Simulation summary

crystal	space group	system	theory	remark	result
alpha-alumina	R-3c, No. 167	(Ca_Al–Si_Al) defect complex, charge +1, spin 1/2, about C1 symmetry, nucleus: O with 4 Al at 1.87 to 2.18 Å and 1 O at 2.12 Å, with the most spin	DFT-HSE06	-	isotropic ¹⁷O hyperfine coupling a -60.1 MHz; axial ¹⁷O hyperfine coupling b (A∥ = a + 2b) -81.8 MHz; quadrupole coupling eQVzz/h of ¹⁷O -8.48 MHz; field-gradient asymmetry η 0.40; net spin on the atom (in its Voronoi cell) 0.497 electrons; net s spin on the atom (in its PAW sphere) 0.011 electrons
chlorine-terminated silicon (111) surface with one Cl on each topmost atom	-	one impact of a neutral 25 eV Ar atom, perpendicular incidence, path 1.72 Å from Cl lying 2.1 Å above the top and 1.72 Å from Si lying at the top itself, slab temperature 0 K, at the time of largest force on the projectile	RPBE on r2SCAN geometries	not checked against measurements; one trajectory, not a mean	potential energy (relative to the slab at rest and the projectile far away) 13.69 eV
non-crystalline Ga2O3	-	O atom (bonded to 3 Ga; 2.52 Å from the defect) at an O vacancy (charge 0; the missing O was bonded to 3 Ga; nearest metals Ga at 1.6 Å, Ga at 1.8 Å, Ga at 2.1 Å, Ga at 3.1 Å and Ga at 3.3 Å)	HSE06 on r2SCAN geometries	such values missed their lab check; a learned potential made the glass	quadrupole coupling C_Q of ¹⁷O 6.17 MHz
aqueous oxidation of the Si-Si bond of SiH(OSiH3)2-SiH3 (a cluster model of silicon's native oxide) by peracetic acid with HF	-	3 extra explicit H2O, preassociated etchant at 1 mol/L, multistep oxidation	r2SCAN-D4/SMD//B3LYP-D4	this method missed its lab check	Gibbs energy barrier at 25 °C (largest rise from the reactants or any minimum reached first) 60.3 kJ/mol; log10 of the Eyring rate per bond in s⁻¹ (25 °C, 1 mol/L of preassociated etchant) 2.2
Ruddlesden-Popper Ca4Zr3O10	-	(001) film at -2% biaxial strain, space group P21/c	DFT (LDA)	not checked against measurements; the Ruddlesden-Popper cell can't hold tilts that may lower it	strain energy relative to the stress-free cell 234.6 meV per formula unit; mean in-plane stress (positive if tensile) -6.4 GPa
gas-phase formation of W(CH3)F5 and In(CH3)2F from WF6 and In(CH3)3 via ligand exchange	-	-	ωB97X-D3(BJ)	-	W-F distance (reacting bond in the first reactant) 1.84 Å; W-F Mayer bond order (reacting bond in the first reactant) 1.09; Hirshfeld charge on the W in the first reactant 0.99 e; In-C distance (reacting bond in the second reactant) 2.15 Å; In-C Mayer bond order (reacting bond in the second reactant) 1.03; Hirshfeld charge on the In in the second reactant 0.60 e
amorphous indium zinc oxide with an atomic In:Zn ratio of 1:2	-	In atom (with a share of the trapped electrons; neighbours O at 2.15, 2.16, 2.21, 2.34 and 2.35 Å; nearest metal In at 2.86 Å; 2.86 Å from the defect) at interstitial H (charge -1; as a hydroxyl; nearest metals Zn at 2.2 Å, Zn at 2.2 Å, Zn at 2.6 Å, In at 2.7 Å and In at 2.9 Å)	DFT-r2SCAN	not checked against measurements; a learned potential made the glass; it may ionize in a larger cell; metals trap two of the electrons, and in HSE06 such forms are almost never as stable as charge +1; without the cell's charged background, about 0.2 eV higher per unit of positive charge; with the core hole its sign may differ	initial-state In 1s binding-energy shift (relative to its element's mean in the defect-free film) 0.33 eV; initial-state In 1s binding-energy shift (relative to the same atom without the defect) 0.19 eV
zinc-blende GaP	F-43m	Tc on Ga's site, charge -1, spin 1/2, about C3v symmetry, nucleus: P with 4 Ga at 2.35 to 2.36 Å, 5.88 Å from the atom with the most spin, mean of 3 alike	r2SCAN on HSE06 geometries	the isotropic part lacks core polarization	isotropic ³¹P hyperfine coupling a 55.7 MHz; axial ³¹P hyperfine coupling b (A∥ = a + 2b) 2.16 MHz
zircon-type ZrSiO4	-	(Va_O–Va_O) defect complex, charge -3, spin 1/2, about C1 symmetry, nucleus: O with 1 Si at 1.71 Å and 2 Zr at 2.12 to 2.20 Å, 3.9 Å from the atom with the most spin	DFT-HSE06	-	net p spin on the atom (in its PAW sphere) -0.004 electrons
PF3 on Si-terminated MnP-type RhSi(011) (cell axes b < a < c) pre-covered with 15.2 Si/nm²	-	supercell area of 1.58 nm²	rev-vdW-DF2	this method missed its lab check on clean surfaces	adsorption energy (negative if bound) -0.33 eV
monoclinic zirconia	-	point defect Mn_Zr, charge 0, spin 3/2, about C1 symmetry, nucleus: Zr with 7 O at 2.06 to 2.28 Å, 3.3 Å from the atom with the most spin	DD-PBE0 on HSE06 geometries	hardly checked against measurements for such a metal; the isotropic part lacks core polarization	axial ⁹¹Zr hyperfine coupling b (A∥ = a + 2b) -0.47 MHz
rupture of the silicon–oxygen bond of the low-k organosilicate model compound Si(CH3)(OH)2-OSi(OH)3 by the combined action of H3PO4 and H3O⁺ in an aqueous medium	-	associative mechanism, 3 additional explicit waters, preformed etchant complex at 1 mol/L	B3LYP-D4/C-PCM	this method missed its lab check	Gibbs energy rise at 25 °C (between the two points that set ωB97M-V's barrier) 63.5 kJ/mol